According to DFT-LDA, Rh-site Sb in cubic TiRh₃ (space group Pm3̄m) (site fraction 1/24) has a density of states within about 0.4 eV of the Fermi level of 0.805 states/eV per atom.

At the HSE level, a neutral native Bi interstitial in cubic Mg₄Bi₃ (space group I4̄3d) (simulation box of 28 atoms) shows a density of states within about 0.4 eV of the Fermi level of 0.309 states/eV per atom.

At the rev-vdW-DF2 level, Ta substituting for Zr in ZrCoSi (space group Pnma) (1 in 8) shows a density of states within about 0.4 eV of the Fermi level of 0.697 states/eV per atom.

According to r²SCAN, Ag-site Cd in monoclinic SrLa₂Ag₂Al₇ (space group C2/m) (site fraction 1/6) has a density of states within about 0.4 eV of the Fermi level of 0.388 states/eV per atom.

According to r²SCAN, Ag substituting for Au (12-fold site) in MgAu5Bi (space group P4/mmm) (1 in 20) has a density of states within about 0.4 eV of the Fermi level of 0.341 states/eV per atom.

According to r2SCAN+SOC, a neutral missing Si atom in rhombohedral PtNi₃GeSi₃ (space group R3) (simulation box of 32 atoms) has a density of states within about 0.4 eV of the Fermi level of 0.349 states/eV per atom.

According to DFT-LDA, S-site Br (site 2 of 5) in monoclinic Nb₂W₂S₅Te₃ (space group Cm) (site fraction 1/10) (remark: doubtful: the cells may differ in a second way, such as a distortion that only some of them made, so their differences needn't come from the stated change) has a density of states within about 0.4 eV of the Fermi level of 0.378 states/eV per atom.

At the SG4 level, vanadium-site Nb in hexagonal V₂NAs (space group P6₃/mmc) (site fraction 1/16) shows a density of states within about 0.4 eV of the Fermi level of 0.734 states/eV per atom.

According to r2SCAN-L, tetragonal Au₄Ag (space group I4/m) has a density of states within about 0.4 eV of the Fermi level of 0.268 states/eV per atom.

According to TM, La-site Y in orthorhombic LaAl₄ (space group Immm) (site fraction 1/5) has a density of states within about 0.4 eV of the Fermi level of 0.486 states/eV per atom.

According to GGA-PBEsol, O-site S in tetragonal YbBi₂O₄I (space group P4/mmm) (site fraction 1/16) (remark: doubtful: two programs disagree under PBEsol) has a density of states within about 0.4 eV of the Fermi level of 1.977 states/eV per atom.

According to r²SCAN, Pt-site Au in monoclinic MnPt₂Ag (space group P2/m) (site fraction 1/16) has a density of states within about 0.4 eV of the Fermi level of 0.456 states/eV per atom, a net spin moment of the cell of 0.000 μB and a largest spin moment on one atom of 4.109 μB.

According to r2SCAN+SOC, Al-site Hg (next to 10 Al and 2 Ta) in cubic TaAl₇ (space group Fm3̄m) (site fraction 1/56) has a density of states within about 0.4 eV of the Fermi level of 0.574 states/eV per atom.

According to rev-vdW-DF2, Ca2Au3InAl4 (space group P-4m2) has a density of states within about 0.4 eV of the Fermi level of 0.421 states/eV per atom.

According to r2SCAN+SOC, tetragonal Y₂Rh₅P₂ (space group P4/mmm) has a density of states within about 0.4 eV of the Fermi level of 0.451 states/eV per atom.

At the SOGGA level, a neutral Rh vacancy (site 2 of 2) in NbMnRh6 (space group P4/mmm) (32-atom cell) shows a density of states within about 0.4 eV of the Fermi level of 1.026 states/eV per atom, a spin polarisation near the Fermi level of 16.44 %, a net spin moment of the cell of 12.85 μB and a largest spin moment on one atom of 3.435 μB.

At the r²SCAN level, a neutral La-on-Zn antisite in La3ZnO (space group Imma) (30-atom cell) shows a density of states within about 0.4 eV of the Fermi level of 0.728 states/eV per atom.

At the GGA-PBEsol level, Zn-site Ga in trigonal BaLaZn₂Si₂ (space group P3̄m1) (site fraction 1/8) shows a density of states within about 0.4 eV of the Fermi level of 0.518 states/eV per atom.

At the r2SCAN+SOC level, rhombohedral BaCaIrGa (space group R3m) shows a density of states within about 0.4 eV of the Fermi level of 0.775 states/eV per atom.

According to r2SCAN+rVV10, rhombohedral SrMgNiGa (space group R3m) has a density of states within about 0.4 eV of the Fermi level of 0.573 states/eV per atom.

At the SCAN+rVV10 level, S-site Te in 2H-TaS₂ (space group P6₃/mmc) (site fraction 1/16) (remark: doubtful: the cells may differ in a second way, such as a distortion that only some of them made, so their differences needn't come from the stated change) shows a density of states within about 0.4 eV of the Fermi level of 0.557 states/eV per atom.

At the HSE level, rhombohedral Mg₄Rh₂PtAu (space group R3̄m) shows a density of states within about 0.4 eV of the Fermi level of 0.177 states/eV per atom.

At the GGA-PBEsol level, a neutral Ni vacancy (10-fold site) in LaNi6Cu6 (space group C2/m) (26-atom cell) shows a density of states within about 0.4 eV of the Fermi level of 0.821 states/eV per atom.

According to optB86b-vdW, Co-site Hf in C15 TiCo₂ (site fraction 1/16) has a density of states within about 0.4 eV of the Fermi level of 1.428 states/eV per atom.